Formula  Space group  System  Functional  Remark  Result  measured
rhombohedral Ni₂AuIn₄  R-3m  (10-11) surface, film thickness 10.7 Å  r2SCAN  -  density of states within about 0.2 eV of the Fermi level 0.433 states/eV per atom  -
monoclinic ordered Hf₀.₆Zr₀.₄S₁.₂Se₀.₈  Cm  -  r²SCAN+D3(BJ)  -  mean distance from Zr to its 6 nearest neighbours 2.622 Å  -
tetragonal Au₂Cu₂Sn  I4mm  -  HSE06  -  density of states within about 0.4 eV of the Fermi level 0.238 states/eV per atom  -
In6NP4As  P3m1  Sn substituting for In (site 2 of 6), 1 in 18  r²SCAN+D3(BJ)-ATM  doubtful  substitution energy 0.91 eV  -
hexagonal YbAgGe  P-62m  -  r2SCAN  -  density 9.500 g/cm³; mean distance to the nearest neighbour 2.823 Å; mean distance from Ag to its 12 nearest neighbours 3.068 Å  density = 9.801 g/cm³ (ZrNiAl type, 298 K, from lattice constants)
MgPd₃Cu₂  -  (10-10) film, approx. thickness: 7 Å, orientation: {211} (parent cubic basis), substitution: Ag for outermost Cu  r2SCAN  -  work function 4.47 eV  -
orthorhombic La₂GaAl₄Si  Amm2  -  HSE12s  -  computed band gap 0.00 eV  -
hexagonal Ni₃ZnSi₂  P6/mmm  -  PBEsol+DMFT  -  largest lasting moment of a d shell in the paramagnet 0.034 μB; largest instantaneous moment of a d shell 0.948 μB  -
rhombohedral YNiCuZn  R3m  -  r2SCAN  -  density of states within about 0.2 eV of the Fermi level 0.542 states/eV per atom; mean Fermi velocity 5.440 10⁵ m/s  -
rhombohedral Cs₅AuAs₂  R-3m  -  PBEsol  doubtful  static dielectric constant 17.2  -
Mg4Zn3  P63/m  (0001) surface, 6.9 Å film  r²SCAN+D3(BJ)-ATM  -  work function 3.93 eV  -
tetragonal NbVO₅  P4/nmm  -  PBEsol  -  computed band gap 1.69 eV  -
trigonal Sc₃Cu₃SiGe₂  P31m  Pt_{Cu} defect, substitution level 1/9  r2SCAN  -  lattice constant a 6.501 Å; lattice constant c 3.922 Å; mean distance from the doped site to its 12 nearest neighbours 2.816 Å; change in volume per atom 0.699 %  -
tetragonal PtHg  P4/mmm  (110) surface, film thickness 8.4 Å  PBEsol  doubtful  work function 4.85 eV  -
orthorhombic NbW₄Mo  Amm2  -  PBEsol  -  density of states within about 0.4 eV of the Fermi level 0.438 states/eV per atom  -
VSn4Se10  C2/m  sheet, 2 layers  rVV10  doubtful: the cells may differ in a second way, such as a distortion that only some of them made, so their differences needn't come from the stated change  density of states within about 0.2 eV of the Fermi level 0.238 states/eV per atom; spin polarisation near the Fermi level 45.58 %; largest spin moment on one atom 0.655 μB  -